First-principles data

r2SCAN meta-GGA run on Ba3P6O6N8 in P-3 finished: valence-band hole effective mass within the ab plane = 0.92 m_e
r2SCAN+rVV10 run on BaPuCl6 in R-3 finished: valence-band hole effective mass within the ab plane = 25 m_e, c-axis hole effective mass = 4.8 m_e
r2SCAN meta-GGA run on Ca4ZrTi3Ge4O20 in P-1 finished: mh* (18° from c) = 2.1 m_e, mh* (6° from a*) = 3.7 m_e, hole effective mass at 17° from the normal to the ac plane = 11 m_e
r2SCAN+U+rVV10 run on CsAg2CrCl8 in P-1 finished: effective mass of holes in a direction inclined at 6° to [10−1] = 1.9 m_e, hole effective mass at 7° from the normal to the ac plane = 12 m_e
r2SCAN+U run on NiUO4 in Imma finished: hole mass along the b-axis = 2.4 m_e, c-axis hole effective mass = 2.6 m_e, mh* (∥ a) = 11 m_e
r2SCAN+rVV10 run on RbAuI6 in P-1 finished: hole effective mass at 18° from the normal to the ac plane = 0.77 m_e, effective mass of holes in a direction inclined at 24° to [1−11] = 1.4 m_e, effective mass of holes in a direction inclined at 12° to [10−1] = 3.7 m_e
r2SCAN+U+rVV10 run on Cs3RbCo2Br8 in P-3m1 finished: valence-band hole effective mass within the ab plane = 27 m_e
r2SCAN+rVV10 run on hydrogen sulfide in I4_1/acd finished: valence-band hole effective mass within the ab plane = 4.4 m_e, c-axis hole effective mass = 5.7 m_e
r2SCAN meta-GGA run on Sm2ReO5 in P4/n finished: valence-band hole effective mass within the ab plane = 3.5 m_e, c-axis hole effective mass = 1.8 m_e
r2SCAN meta-GGA run on Cu2BeSnSe4 in I-4 finished: valence-band hole effective mass within the ab plane = 0.86 m_e, c-axis hole effective mass = 0.76 m_e
r2SCAN meta-GGA run on K2CuPdF6 in I4/mmm finished: valence-band hole effective mass within the ab plane = 3.2 m_e, c-axis hole effective mass = 0.56 m_e
r2SCAN+rVV10 run on C4H10N4Si in P2_1 finished: hole mass along the b-axis = 6.7 m_e
r2SCAN+U run on MgCrTi(PO4)3 in R3c finished: valence-band hole effective mass within the ab plane = 6.1 m_e, c-axis hole effective mass = 9.4 m_e
r2SCAN meta-GGA run on NaLiTa2Se4 in P-3m1 finished: valence-band hole effective mass within the ab plane = 0.75 m_e, c-axis hole effective mass = 0.59 m_e
r2SCAN+U+rVV10 run on RbFeBr3 in P-1 finished: mh* (8° from c) = 48 m_e
r2SCAN+U run on NaMg2VF8 in Cmmm finished: hole mass along the b-axis = 20 m_e, mh* (∥ a) = 33 m_e
r2SCAN meta-GGA run on RuAsP in P2/m finished: effective mass of holes in a direction inclined at 5° to [10−1] = 0.18 m_e, hole mass along the b-axis = 0.29 m_e, effective mass of holes in a direction inclined at 3° to [101] = 0.49 m_e
r2SCAN+rVV10 run on K2NaRhCl6 in P-3m1 finished: valence-band hole effective mass within the ab plane = 4.5 m_e, c-axis hole effective mass = 7.9 m_e
r2SCAN+rVV10 run on BiAl2Te4 in I4/m finished: valence-band hole effective mass within the ab plane = 0.64 m_e, c-axis hole effective mass = 1.6 m_e
r2SCAN+rVV10 run on C15H15FN2O2 in P-1 finished: effective mass of holes in a direction inclined at 10° to [110] = 9.1 m_e, mh* along [1−10] = 17 m_e
r2SCAN meta-GGA run on LiLaPH in P4/nmm finished: valence-band hole effective mass within the ab plane = 2.7 m_e, c-axis hole effective mass = 0.31 m_e
r2SCAN meta-GGA run on K4Mo5O15(SeO3)2·2H2O in C2 finished: c-axis hole effective mass = 15 m_e
r2SCAN meta-GGA run on NaMgGaF6 in P-31c finished: valence-band hole effective mass within the ab plane = 27 m_e, c-axis hole effective mass = 11 m_e
r2SCAN+rVV10 run on Cs3K2AgSb2 in R-3m finished: valence-band hole effective mass within the ab plane = 2.2 m_e, c-axis hole effective mass = 1.1 m_e